Crystal  Symmetry  System  Method  Remark  Surface energy γ [J m-2]
NiFe  P-6m2  (11-20)-oriented surface, 6.2 Å thick  RPBE  doubtful: it includes the strain energy of another functional's geometry  2.14
MoPt2-type VNi2  -  (001)-oriented surface, 7.5 Å thick  WC  doubtful: it includes the strain energy of another functional's geometry  3.05
CeAuSb2  P4/nmm  (100) surface, 6.6 Å film  PET-OMat-S (machine-learned potential)  -  0.67
Zn5S3Se2  R3m  (11-20)-oriented surface, 7.7 Å thick  SevenNet-0 (machine-learned potential)  -  0.37
PtRu2GaAl2  Cmmm  (100)-oriented surface, 8.5 Å thick  PET-OMat-S (machine-learned potential)  -  1.83
Ca3Hg2  P4/mbm  (100)-oriented surface, 12.6 Å thick  PET-OMAD-S (machine-learned potential)  -  0.65
Rh2SiGe  Pmc21  (010)-oriented surface, 6.4 Å thick  DFT-PBE  doubtful: it includes the strain energy of another functional's geometry  2.16
ScInN2  P4/mmm  (110)-oriented surface, 11.4 Å thick  DFT-PBE  doubtful: it includes the strain energy of another functional's geometry  0.85
InGaAl2N4  I-4  (100) surface, 4.5 Å film  PET-OMAD-S (machine-learned potential)  -  2.21
cubic CoGe  -  (001)-oriented surface, 6.9 Å thick  DFT-r2SCAN  -  1.17
Bh CoPt  P-6m2  (11-20) surface, 5.4 Å film  DFT-PBEsol  -  2.44
MnFeNi2  Pmmm  (110) surface, 8.3 Å film  WC  doubtful: it includes the strain energy of another functional's geometry  1.22